At the HSE06 level, Mg₄PtSi₂ (space group #166) (remark: doubtful: it includes the strain energy of another functional's geometry) shows a ΔEf of -0.36 eV per atom.
According to SevenNet-l3i5 (machine-learned potential), Fe substituting for Ni in CoNiCuAl3 (space group P4mm) (1 in 4) has a substitution energy E_sub of 0.32 eV.
According to SG4, AlNbNiRu (space group #216) has an elastic constant C44 of 98.85 GPa and a ν_VRH of 0.415.
According to HSE06, AuInMg (space group #216) has a near-Fermi-level density of states (DOS, window half-width ≈ 0.2 eV) of 0.346 states/eV per atom and a Fermi velocity averaged over the Fermi surface of 12.31 10⁵ m/s.
According to HISS, the pyrite-type GeN₂ (001) surface (t_film = 7.0 Å) has a CBM depth below vacuum of 3.11 eV.
According to HSE06, a neutral La self-interstitial (Laᵢ) in AgLa₄Mg₃ (space group #123) (pure-element reservoirs, 32-atom supercell) (remark: doubtful: it includes the strain energy of another functional's geometry) has a defect formation enthalpy ΔHf of 2.64 eV.
According to r2SCAN, P substituting for Se in Cr2AuSe4 (space group Fd-3m) (12.5% P) has a near-Fermi-level density of states (DOS, window half-width ≈ 0.4 eV) of 0.399 states/eV per atom, a spin polarization near the Fermi level of 25.69 %, a net spin magnetisation per cell of 10.65 Bohr magnetons and a max. atomic spin moment ms of 2.986 Bohr magnetons.
At the optB88-vdW level, the HfInScZn (110) surface (space group #99) (t_film = 8.9 Å) (remark: doubtful: it includes the strain energy of another functional's geometry) shows a surface energy of 1.47 J/m².
According to SG4, the AlCaMg (101̄0) surface (space group #189) (t_film = 13.5 Å) (remark: doubtful: it includes the strain energy of another functional's geometry) has a surface energy of 1.00 J/m².
According to PET-OMat-S (machine-learned potential), Re on the Hf site (ReHf) in AlB2-type hafnium diboride (space group #191) (1 of 8 replaced) has a substitution energy E_sub of 3.37 eV.
According to r2SCAN, the ferrous niobate (001) surface (space group #12) (t_film = 6.0 Å) has a net magnetization of 0.44 μB per atom.
At the LDA level, the Al₂AsIn₃Sb₄ (100) surface (space group #5) (t_film = 5.0 Å) shows a CBM depth below vacuum of 4.01 eV.
At the PBEsol level, a neutral Ru-on-Al antisite in WRu2Al (space group Fm-3m) (32-atom cell) shows a near-Fermi-level density of states (DOS, window half-width ≈ 0.4 eV) of 0.793 states/eV per atom.
According to B3LYP, GaIn₃Se₂Te₂ (space group #6) (remark: doubtful: it includes the strain energy of another functional's geometry) has a mixing energy relative to In₃GaSe₄ and In₃GaTe₄ in the R3m structure of 7.204 meV per atom.
At the PBEsol+DMFT level, Mn substituting for Cr in CrCo2Ga (space group Fm-3m) (1 in 8) shows a maximum long-time d-shell magnetic moment in the paramagnetic phase of 3.355 Bohr magnetons and a maximum short-time (τ = 0) d-shell moment of 3.551 Bohr magnetons.
At the r2SCAN level, ScW (space group #129) shows a V/N of 19.8 Å³/atom.
According to r2SCAN+D3(BJ)-ATM, IrNb₂PdSi₂ (space group #26) has a ΔEf of -0.84 eV per atom.
According to LDA, a neutral Se vacancy (site 2 of 5) in In7GaSe5S3 (space group P3m1) (48-atom cell, from the pure elements) (remark: doubtful: it includes the strain energy of another functional's geometry) has a defect formation enthalpy ΔHf of 2.20 eV.
According to AK13, neutral H at an interstitial site (Hᵢ) in CI₁₂Zr₆ (space group #148) (supercell of 38 atoms) has a net spin magnetisation per cell of 1 Bohr magnetons and a max. atomic spin moment ms of 0.238 Bohr magnetons.
At the optB88-vdW level, Pt substituting for Pd in Y3PdAg2 (space group P-3m1) (1 in 6) shows a near-Fermi-level density of states (DOS, window half-width ≈ 0.4 eV) of 0.735 states/eV per atom.
At the r2SCAN level, the (100) surface of CeCoSb2 (space group P4/nmm) (4.3 Å film) (remark: doubtful) shows a near-Fermi-level density of states (DOS, window half-width ≈ 0.2 eV) of 0.902 states/eV per atom.
According to PBEsol, Hf on the Zn site (HfZn) in kesterite-type copper zinc tin sulfide (1 of 5 replaced) has a substitution energy E_sub of -0.17 eV.
At the PBEsol level, Cu on the Co site (CuCo) in Cl₂CoO₂Sr₂ (space group #139) (1 of 5 replaced) (remark: doubtful: two programs disagree under PBEsol) shows a near-Fermi-level density of states (DOS, window half-width ≈ 0.4 eV) of 0.354 states/eV per atom.
According to PBEsol+D3(BJ)-ATM, N₂TeU₂ (space group #139) has a net magnetization of 0.79 μB per atom.
According to r2SCAN, Mg8PdAu2 (space group Immm) has a V/N of 19.1 Å³/atom.
According to HSE06, neutral antisite Rh on the Bi sublattice (RhBi) in BiMgO₆Rh₂ (space group #146) (supercell of 40 atoms) (remark: doubtful: the average over energy may be far from the value at the Fermi level itself, and can even change the other way) has a near-Fermi-level density of states (DOS, window half-width ≈ 0.4 eV) of 0.185 states/eV per atom.
According to LDA, the NbSbSi (101) surface (space group #129) (t_film = 13.3 Å) has a near-Fermi-level density of states (DOS, window half-width ≈ 0.2 eV) of 0.605 states/eV per atom.
According to PET-OMAD-S (machine-learned potential), a neutral P vacancy (site 5 of 5) in InGa7P5As3 (space group Cm) (32-atom cell, from the pure elements) has a defect formation enthalpy ΔHf of 2.92 eV.
At the MVS level, C₂PtU₂ (space group #139) shows a near-Fermi-level density of states (DOS, window half-width ≈ 0.2 eV) of 1.308 states/eV per atom, a spin polarization near the Fermi level of 84.93 % and a max. atomic spin moment ms of 1.817 Bohr magnetons.
According to r2SCAN, the Ga₂InPd₈ (001) surface (space group #71) (t_film = 12.1 Å) has a work function Φ of 4.82 eV.
At the r2SCAN+rVV10 level, Co substituting for Pd in TiPdTe4 (space group P-3m1) (1 in 4) shows a unit cell dimension a of 3.892 angstrom, a lattice constant c of 11.96 angstrom, an average bond length at the dopant site (6 nearest neighbors) of 2.539 angstrom and an atomic volume change ΔΩ/Ω0 of -1.342 %.
At the PET-MAD-S 1.6 (machine-learned potential) level, a neutral C interstitial in Mg14YSn (space group Amm2) (32-atom cell, from the pure elements) shows a defect formation enthalpy ΔHf of -0.01 eV.